Compound, Symmetry, Functional, Volume [Å³/atom]
CsRaOs4P4, P4/mmm, r2SCAN, 22
Tc2Ir7C, P-6m2, r2SCAN, 13